DFT results

compound  case  method  remark  mean effective coordination number of Ge  mean bond length of Ge [Å]  mean Bader charge of Ge [e]  mean change in the bond vectors far from the dopants [Å]
a free-standing (111) film of 6 cation layers cut from monoclinic (P21/c) ZrO2  bare, doped with 1 Ge for Zr per 49 Å² cell, dopants in the middle layers  r2SCAN+rVV10  not checked against measurements  5.7  1.931  2.49  0.04